Simulation summary

formula, system, functional, remark, "ε(+1/0) − E_VBM, a-InGaZnO₄ [eV]"
B in place of Si near the interface of amorphous SiO₂ atop amorphous InGaZnO₄ in model 2, 3.0 Å into the amorphous SiO2 from interface 1, TASK, one site in one model; one charge is only metastable; the same calculation in HSE06 missed its lab check, -0.55